First-principles data

Cd2Zn2Te3Se (space group C2) was studied in r²SCAN+rVV10, where its electron density of states mass equals 0.11 m_e, its effective density of conduction states at 300 K equals 8.6e+17 per cm³, its distance to the next conduction band equals 1.37 eV, its hole mass equals 0.51 m_e, its hole density of states mass equals 0.78 m_e and its effective density of valence states at 300 K equals 1.7e+19 per cm³. Within HSE06, C6H16N6O6 (space group P21/c) is found to have a theoretical least direct gap of 4.47 eV and a theoretical band gap with spin-orbit coupling of 4.22 eV. Mg3Ga5 (space group Cmcm) was studied in r²SCAN, where its volume equals 19 Å³ per atom. Within r²SCAN shifted to the HSE06 gap, Ba2ScGaO5 (space group Imma) is found to have a refractive index at long wavelengths of 1.93, an electronic permittivity of 3.72, a refractive index at 589 nm of 1.97, a birefringence at long wavelengths of 0.019, a birefringence at 589 nm of 0.020 and a Abbe number of 37. CsAlTe3 (space group P21/c) was studied in r²SCAN+rVV10 shifted to the HSE06 gap, where its refractive index at long wavelengths equals 2.43, its electronic permittivity equals 5.90, its refractive index at 589 nm equals 2.72, its birefringence at long wavelengths equals 0.322, its birefringence at 589 nm equals 0.504 and its onset of direct absorption at 1 per μm equals 2.33 eV. Within r²SCAN+U+rVV10, Cs2CuNiCl6 (space group I4/mmm) is found to have an electron effective mass of 3.80 electron masses. HfZnPN (space group R-3m) was studied in r²SCAN, where its electron density of states mass equals 2.1 m_e, its effective density of conduction states at 300 K equals 7.7e+19 per cm³, its distance to the next conduction band equals 0.92 eV, its hole mass equals 0.37 m_e, its hole density of states mass equals 0.84 m_e and its effective density of valence states at 300 K equals 1.9e+19 per cm³. Within r²SCAN+U shifted to the HSE06 gap, Sr2LaUO6 (space group P21/c) is found to have a refractive index at 589 nm (nearly perpendicular to the ab plane) of 1.97, a refractive index at 589 nm (along b) of 1.98 and a refractive index at 589 nm (at 6° from a) of 1.99. Within r²SCAN+U, InCrUO6 (space group P-31c) is found to have an electron mass (along c) of 35 m_e. Y3BiO7 (space group P-1) was studied in r²SCAN, where its shear modulus equals 76.1 GPa, its Young's modulus equals 195 GPa, its Poisson ratio equals 0.28, its density equals 6.41 g/cm³, its hydrostatic bulk modulus equals 150 GPa and its universal anisotropy index equals 0.11. Sr8Ag2P (space group C2/m) was studied in r²SCAN+rVV10, where its states at the Fermi level per eV per atom of its element (Sr 4d) equals 0.60, its states at the Fermi level per eV per atom of its element (Ag 4d) equals 0.016 and its states at the Fermi level per eV per atom of its element (P 3p) equals 0.19. Within r²SCAN, ScSi3 (space group Cmcm) is found to have a shear modulus of 73.0 GPa, a Young's modulus of 175 GPa, a Poisson ratio of 0.20, a density of 3.22 g/cm³, a hydrostatic bulk modulus of 95.6 GPa and a universal anisotropy index of 0.26. Within r²SCAN, La2MgHf (space group P4/mmm) is found to have an absorption of a small sphere in water (400 to 700 nm) of 16 μm²/μm³ and an absorption of a small sphere in water (700 to 1350 nm) of 3.8 μm²/μm³. Within r²SCAN+rVV10, BiCuSe2 (space group Pnma) is found to have a hole mass (along a) of 1.5 m_e, a hole mass (along b) of 1.7 m_e and a hole mass (along c) of 2.4 m_e. Na8As2Te (space group Immm) was studied in r²SCAN+rVV10, where its electron mass (along b) equals 0.13 m_e, its electron mass (along a) equals 0.14 m_e and its electron mass (along c) equals 0.15 m_e. Within r²SCAN+rVV10, C24H22I6S6 (space group P-1) is found to have an electron mass (at 11° from [110]) of 3.3 m_e, an electron mass (at 17° from [011]) of 14 m_e and an electron mass (at 27° from the normal to the bc plane) of 29 m_e.